Relaxed structures from a DFT study of these cases:
- the reaction Ti(SCH3)2* + CH3SH(g) → Ti(SCH3)3* + H* (on O) at a top Ti atom (originally bonded to 5 O) on bare rutile TiO2(110)
- a top Ti atom (originally bonded to 5 O) carrying 2 SCH3 (the surface has 2 H on its O atoms) on bare rutile TiO2(110)
- a top Ti atom (originally bonded to 5 O) carrying 3 SCH3 (the surface has 3 H on its O atoms) on bare rutile TiO2(110)

They can include metastable forms and reference structures, such as a clean host or a free molecule. Learned potentials proposed many of the starting structures, and made any amorphous part.

A slab (C3H24O78S3Ti36), relaxed in r2SCAN+rVV10 with the first 54 atoms held:
144
Lattice="10.9719 0 0 3.3121 10.4601 0 0 0 30" pbc="T T F"
H 0.693 0.504 6
H 3.074 2.247 6
H 5.455 3.991 6
H 7.835 5.734 6
H 10.216 7.477 6
H 12.597 9.221 6
H 6.201 1.511 6.433
O 2.484 1.582 6.391
O 4.865 3.325 6.391
H 8.581 3.255 6.433
H 10.962 4.998 6.433
O 7.245 5.068 6.391
H 2.371 6.741 6.433
O 9.626 6.812 6.391
H 4.751 8.485 6.433
O 12.007 8.555 6.391
H 7.132 10.228 6.433
O 3.415 10.299 6.391
O 6.676 0.872 7.001
O 9.057 2.615 7.001
O 11.438 4.358 7.001
O 2.846 6.102 7.001
O 5.227 7.845 7.001
O 7.608 9.588 7.001
Ti 0 0 8.27
Ti 5.486 0 8.27
O 9.032 0.152 8.27
O 4.321 1.591 8.27
Ti 2.381 1.743 8.27
Ti 7.867 1.743 8.27
O 11.413 1.895 8.27
O 6.701 3.335 8.27
Ti 4.761 3.487 8.27
Ti 10.247 3.487 8.27
O 2.821 3.639 8.27
O 9.082 5.078 8.27
Ti 1.656 5.23 8.27
Ti 7.142 5.23 8.27
O 5.202 5.382 8.27
O 11.463 6.821 8.27
Ti 4.037 6.973 8.27
Ti 9.523 6.973 8.27
O 7.583 7.125 8.27
O 2.871 8.565 8.27
Ti 6.417 8.717 8.27
Ti 11.903 8.717 8.27
O 9.963 8.869 8.27
O 5.252 10.308 8.27
O 6.676 0.872 9.538
O 9.057 2.615 9.538
O 11.438 4.358 9.538
O 2.846 6.102 9.538
O 5.227 7.845 9.538
O 7.608 9.588 9.538
O 2.42 1.738 10.286
O 4.779 3.47 10.289
O 7.153 5.21 10.287
O 9.54 6.966 10.294
O 11.917 8.71 10.291
O 3.332 10.452 10.275
Ti 8.336 6.037 11.442
Ti 13.173 9.607 11.421
O 8.637 0.707 11.53
Ti 6.69 0.882 11.544
O 11.007 2.459 11.545
Ti 5.883 4.293 11.472
O 4.795 5.939 11.549
O 11.875 6.257 11.534
O 7.193 7.68 11.524
Ti 10.742 7.833 11.47
O 3.304 8.003 11.543
O 9.568 9.417 11.542
Ti 7.618 9.551 11.544
O 5.689 9.722 11.549
Ti 1.311 0.915 11.555
O 4.768 1.005 11.576
O 7.136 2.755 11.557
O 2.418 4.212 11.56
Ti 11.453 4.332 11.617
O 9.504 4.508 11.554
Ti 2.853 6.105 11.614
Ti 3.536 2.573 11.665
Ti 9.081 2.577 11.681
Ti 5.251 7.822 11.665
O 2.381 1.732 12.782
O 4.802 3.482 12.84
O 7.167 5.246 12.813
O 9.533 6.968 12.834
O 11.915 8.704 12.833
O 3.311 10.446 12.814
O 6.769 0.844 13.515
O 11.428 4.377 13.537
O 2.816 6.154 13.519
O 5.261 7.827 13.541
O 7.605 9.529 13.522
O 9.091 2.596 13.565
Ti 7.1 5.221 14.606
Ti 9.518 6.971 14.631
Ti 11.941 8.676 14.627
Ti 3.368 10.42 14.622
Ti 8.857 10.409 14.59
Ti 1.718 5.166 14.737
Ti 4.678 3.396 14.795
O 6.762 3.39 14.905
O 2.891 3.787 14.89
O 5.26 5.403 14.885
O 9.985 8.845 14.943
O 9.039 0.076 15.019
O 4.516 1.588 14.969
O 11.342 1.852 15.02
H 1.324 2.04 14.959
Ti 10.103 3.469 14.969
O 9.091 5.109 14.977
O 11.441 6.851 14.991
Ti 4.163 7.015 14.958
O 7.653 7.103 14.998
O 2.849 8.548 14.955
Ti 6.397 8.811 15.019
O 5.097 10.12 14.964
Ti 7.833 1.688 15.072
O 6.567 0.894 16.118
O 9.038 2.606 16.125
O 11.492 4.301 16.141
O 5.291 7.783 16.104
O 7.604 9.796 16.106
O 2.873 6.104 16.153
H 11.945 3.688 16.741
H 3.305 5.463 16.746
Ti 4.628 1.019 17.018
S 4.728 3.524 17.303
H 7.151 3.396 17.468
H 0.547 0.184 17.61
H 6.523 5.064 17.65
H 5.307 9.61 17.683
S 2.514 1.538 17.866
C 6.368 4.011 17.903
H 10.4 9.332 17.867
C 1.516 0.034 18.091
H 7.899 0.373 18.36
C 10.494 10.071 18.661
S 5.565 0.371 19.007
H 6.37 3.902 18.986
H 4.667 10.363 19.161
H 10.831 9.588 19.577
